When Sr3Ta4O12F2 [R-3m] is calculated with r2SCAN, the electrons per atom (filled shells, Ta 5d) is 2.3, the band centre from the valence band top (filled shells, Ta 5d) is -3.72 eV, the electrons per atom (filled shells, O 2p) is 5.0, the band centre from the valence band top (filled shells, O 2p) is -2.37 eV, the electrons per atom (filled shells, F 2p) is 5.7 and the band centre from the valence band top (filled shells, F 2p) is -3.23 eV. When tetragonal B4CrV [I-4m2] is calculated with r2SCAN, the electrons per atom (filled shells, V 3d) is 3.9, the band centre from the Fermi level (filled shells, V 3d) is -3.27 eV, the electrons per atom (filled shells, Cr 3d) is 5.0, the band centre from the Fermi level (filled shells, Cr 3d) is -3.05 eV, the electrons per atom (filled shells, B 2p) is 2.6 and the band centre from the Fermi level (filled shells, B 2p) is -6.15 eV. We ran r2SCAN on tetragonal CuLa2Pt4Sn3 [P-4m2] and found that its electrons per atom (filled shells, La 5d) is 2.0, its band centre from the Fermi level (filled shells, La 5d) is -2.47 eV, its electrons per atom (filled shells, La 4f) is 0.2, its band centre from the Fermi level (filled shells, La 4f) is -1.87 eV, its electrons per atom (filled shells, Pt 5d) is 9.1 and its band centre from the Fermi level (filled shells, Pt 5d) is -3.39 eV. When cubic Ag4AuLa [F-43m] is calculated with r2SCAN, the electrons per atom (filled shells, Au 5d) is 9.7 and the band centre from the Fermi level (filled shells, Au 5d) is -4.05 eV. When monoclinic Cs2O4RbRu [C2] is calculated with r2SCAN, the electrons per atom (filled shells, Cs 5p) is 5.9, the band centre from the valence band top (filled shells, Cs 5p) is -9.52 eV, the electrons per atom (filled shells, Rb 4p) is 5.9, the band centre from the valence band top (filled shells, Rb 4p) is -11.74 eV, the electrons per atom (filled shells, Ru 4d) is 5.7 and the band centre from the valence band top (filled shells, Ru 4d) is -4.79 eV. We ran r2SCAN on cubic Dy4FeGa12 [Im-3m] and found that its electrons per atom (filled shells, Dy 5d) is 2.4, its band centre from the Fermi level (filled shells, Dy 5d) is -2.82 eV, its electrons per atom (filled shells, Fe 3d) is 6.7, its band centre from the Fermi level (filled shells, Fe 3d) is -2.70 eV, its electrons per atom (filled shells, Ga 4s) is 1.1 and its band centre from the Fermi level (filled shells, Ga 4s) is -6.40 eV. When trigonal Ba6Br2ClP3 [P-3m1] is calculated with r²SCAN+rVV10, the electrons per atom (filled shells, Ba 5p) is 6.0, the band centre from the valence band top (filled shells, Ba 5p) is -12.74 eV, the electrons per atom (filled shells, P 3p) is 5.0, the band centre from the valence band top (filled shells, P 3p) is -0.32 eV, the electrons per atom (filled shells, Br 4p) is 5.8 and the band centre from the valence band top (filled shells, Br 4p) is -4.11 eV. We ran r²SCAN+rVV10 on orthorhombic AgF4H2 [Fddd] and found that its electrons per atom (filled shells, Ag 4d) is 9.3, its band centre from the valence band top (filled shells, Ag 4d) is -2.01 eV, its electrons per atom (filled shells, H 1s) is 0.3, its band centre from the valence band top (filled shells, H 1s) is -7.03 eV, its electrons per atom (filled shells, F 2p) is 5.6 and its band centre from the valence band top (filled shells, F 2p) is -3.10 eV. We ran r²SCAN+rVV10 on rhombohedral AgAl2Cl8K [R-3] and found that its electrons per atom (filled shells, K 3p) is 6.0, its band centre from the valence band top (filled shells, K 3p) is -12.44 eV, its electrons per atom (filled shells, Ag 4d) is 9.9, its band centre from the valence band top (filled shells, Ag 4d) is -1.25 eV, its electrons per atom (filled shells, Al 3p) is 1.5 and its electrons per atom (filled shells, Cl 3p) is 5.5. When trigonal Br6CsHfTl [P-31c] is calculated with r²SCAN+rVV10, the electrons per atom (filled shells, Cs 5p) is 6.0, the band centre from the valence band top (filled shells, Cs 5p) is -6.75 eV, the electrons per atom (filled shells, Tl 6s) is 2.0, the band centre from the valence band top (filled shells, Tl 6s) is -3.08 eV, the electrons per atom (filled shells, Tl 6p) is 0.7 and the electrons per atom (filled shells, Hf 5d) is 2.5. We ran r²SCAN+U on Fe2Ti3V(PO4)6 [P1] and found that its electrons per atom (filled shells, Fe 3d) is 6.1, its band centre from the valence band top (filled shells, Fe 3d) is -4.72 eV, its electrons per atom (filled shells, Ti 3d) is 1.9, its band centre from the valence band top (filled shells, Ti 3d) is -5.70 eV, its electrons per atom (filled shells, V 3d) is 3.0 and its band centre from the valence band top (filled shells, V 3d) is -3.17 eV. When EuHf(SO4)3 [R3c] is calculated with r2SCAN, the electrons per atom (filled shells, Eu 5d) is 0.7, the band centre from the valence band top (filled shells, Eu 5d) is -8.53 eV, the electrons per atom (filled shells, Eu 4f) is 7.0, the band centre from the valence band top (filled shells, Eu 4f) is -0.06 eV, the electrons per atom (filled shells, Hf 5d) is 1.3 and the band centre from the valence band top (filled shells, Hf 5d) is -8.10 eV. We ran r2SCAN on orthorhombic Au3GeSr2 [Pmm2] and found that its electrons per atom (filled shells, Au 5d) is 9.8, its band centre from the Fermi level (filled shells, Au 5d) is -4.59 eV, its electrons per atom (filled shells, Ge 4s) is 1.7, its band centre from the Fermi level (filled shells, Ge 4s) is -8.48 eV, its electrons per atom (filled shells, Ge 4p) is 3.5 and its band centre from the Fermi level (filled shells, Ge 4p) is -2.45 eV. When orthorhombic LiO4RbY2 [Cmcm] is calculated with r2SCAN, the electrons per atom (filled shells, Rb 4p) is 5.9, the band centre from the valence band top (filled shells, Rb 4p) is -9.21 eV, the electrons per atom (filled shells, Y 4d) is 1.3, the band centre from the valence band top (filled shells, Y 4d) is -1.84 eV, the electrons per atom (filled shells, O 2p) is 5.1 and the band centre from the valence band top (filled shells, O 2p) is -1.28 eV. When Ac2Ag2In [Cmmm] is calculated with r2SCAN, the electrons per atom (filled shells, In 5s) is 1.2, the band centre from the Fermi level (filled shells, In 5s) is -5.35 eV, the electrons per atom (filled shells, In 5p) is 2.2 and the band centre from the Fermi level (filled shells, In 5p) is -1.65 eV. We ran r2SCAN on Sr10Mg5WMo4O30 [P-1] and found that its electrons per atom (filled shells, W 5d) is 3.1, its band centre from the valence band top (filled shells, W 5d) is -4.19 eV, its electrons per atom (filled shells, Mo 4d) is 3.3, its band centre from the valence band top (filled shells, Mo 4d) is -4.20 eV, its electrons per atom (filled shells, O 2p) is 5.1 and its band centre from the valence band top (filled shells, O 2p) is -2.03 eV. We ran r2SCAN on MgCdS2 [Cm] and found that its electrons per atom (filled shells, Cd 4d) is 10, its band centre from the valence band top (filled shells, Cd 4d) is -7.22 eV, its electrons per atom (filled shells, S 3p) is 5.4 and its band centre from the valence band top (filled shells, S 3p) is -1.68 eV. When Na3USn2S6 [C2/m] is calculated with r2SCAN, the electrons per atom (filled shells, S 3p) is 4.7 and the band centre from the valence band top (filled shells, S 3p) is -2.64 eV. When tetragonal CrPdV [P4/nmm] is calculated with r2SCAN, the electrons per atom (filled shells, V 3d) is 3.8, the band centre from the Fermi level (filled shells, V 3d) is -2.13 eV, the electrons per atom (filled shells, Cr 3d) is 5.1, the band centre from the Fermi level (filled shells, Cr 3d) is -2.38 eV, the electrons per atom (filled shells, Pd 4d) is 9.2 and the band centre from the Fermi level (filled shells, Pd 4d) is -3.61 eV. We ran r2SCAN on Mg2Pd2Ga [C2/c] and found that its electrons per atom (filled shells, Pd 4d) is 9.5, its band centre from the Fermi level (filled shells, Pd 4d) is -3.36 eV, its electrons per atom (filled shells, Ga 4s) is 1.4, its band centre from the Fermi level (filled shells, Ga 4s) is -6.46 eV, its electrons per atom (filled shells, Ga 4p) is 2.8 and its band centre from the Fermi level (filled shells, Ga 4p) is -3.12 eV. When FeRhF6 [R-3] is calculated with r²SCAN+U, the electrons per atom (filled shells, Fe 3d) is 5.5, the band centre from the valence band top (filled shells, Fe 3d) is -6.78 eV, the electrons per atom (filled shells, Rh 4d) is 7.0, the band centre from the valence band top (filled shells, Rh 4d) is -1.77 eV, the electrons per atom (filled shells, F 2p) is 5.6 and the band centre from the valence band top (filled shells, F 2p) is -4.31 eV. We ran r2SCAN on tetragonal CeGe2Ir2 [P4/nmm] and found that its electrons per atom (filled shells, Ce 5d) is 2.2, its band centre from the Fermi level (filled shells, Ce 5d) is -2.85 eV, its electrons per atom (filled shells, Ce 4f) is 1.1, its band centre from the Fermi level (filled shells, Ce 4f) is -0.48 eV, its electrons per atom (filled shells, Ir 5d) is 8.0 and its band centre from the Fermi level (filled shells, Ir 5d) is -3.07 eV. When triclinic As2Bi3NaO10 [P1] is calculated with r2SCAN, the electrons per atom (filled shells, Bi 6s) is 1.8, the band centre from the valence band top (filled shells, Bi 6s) is -8.03 eV, the electrons per atom (filled shells, Bi 6p) is 1.3, the band centre from the valence band top (filled shells, Bi 6p) is -3.59 eV, the electrons per atom (filled shells, As 4s) is 0.5 and the band centre from the valence band top (filled shells, As 4s) is -8.44 eV. When orthorhombic FFeNa2O4P is calculated with r²SCAN+U, the electrons per atom (filled shells, F 2p) is 5.8 and the band centre from the valence band top (filled shells, F 2p) is -5.06 eV.